Task: estimate the hybrid DFT (HSE06) result for an Ag_i center in ZB AsGa (ground-state configuration in each charge state).
Answer: isotropic principal value of the elastic dipole (positive if it expands the crystal) (charge +1, Fermi level at the valence band top) 8.0 eV

Task: estimate the DFT (r2SCAN) result for a Re_In center in zinc-blende InP (ground-state configuration in each charge state).
Answer: isotropic principal value of the elastic dipole (positive if it expands the crystal) (charge +2, Fermi level at the valence band top) -2.9 eV